Simulation summary

crystal  system  method  remark  result
vacuum-separated ZrO$_{2}$ (111) slab containing 5 cation planes and constructed from the non-centrosymmetric orthorhombic structure (space group Pca2_1)  polarization along c, chlorine substituted for oxygen 2:1 on both surfaces, 1 O replaced per surface per 46 Å² cell  r2SCAN+rVV10  not checked against measurements; it may have no barrier to the lower form; only metastable  mean bond length of O bound to 3 cations (at the polarization's positive face) 2.13 Å; mean Bader charge of O bound to 3 cations (at the polarization's positive face) -1.32 e; mean bond length of O bound to 4 cations (at the polarization's positive face) 2.24 Å; mean Bader charge of O bound to 4 cations (at the polarization's positive face) -1.35 e
vacuum-separated Hf$_{0.5}$Zr$_{0.5}$O$_{2}$ (101) slab containing 8 cation planes and constructed from the non-centrosymmetric orthorhombic structure (space group Pca2_1)  [001] polar axis, Hf and Zr on alternating atomic planes, H$_{2}$O adsorbed on both surfaces at 3 per 37 Å² each  r2SCAN+rVV10  not checked against measurements; it may have no barrier to the lower form; only metastable  mean bond length of O bound to 3 cations (at the polarization's negative face) 2.10 Å; mean Bader charge of O bound to 3 cations (at the polarization's negative face) -1.31 e; mean bond length of OH bound to 1 cation (at the polarization's negative face) 2.06 Å; mean Bader charge of OH bound to 1 cation (at the polarization's negative face) -0.66 e; mean bond length of OH bound to 2 cations (at the polarization's negative face) 2.16 Å; mean Bader charge of OH bound to 2 cations (at the polarization's negative face) -0.69 e
vacuum-separated HfO$_{2}$ (111) slab containing 5 cation planes and constructed from the non-centrosymmetric orthorhombic structure (space group Pca2_1)  polar axis [001], H$_{2}$O-covered surfaces (3 H$_{2}$O/45 Å² each)  r2SCAN+rVV10  not checked against measurements  mean bond length of O bound to 3 cations (at the polarization's negative face) 2.10 Å; mean Bader charge of O bound to 3 cations (at the polarization's negative face) -1.31 e; mean bond length of O bound to 4 cations (at the polarization's negative face) 2.18 Å; mean Bader charge of O bound to 4 cations (at the polarization's negative face) -1.34 e; mean bond length of OH bound to 1 cation (at the polarization's negative face) 2.08 Å; mean Bader charge of OH bound to 1 cation (at the polarization's negative face) -0.68 e